Computed values

(1 1 2) PbPt2SnTi2 surface (space group No. 115) by r2SCAN+rVV10 => surface energy 1.91 J/m2
(2 1 0) Cu2S2Se2SiZn surface (space group No. 5) by r2SCAN => surface energy 0.52 J/m2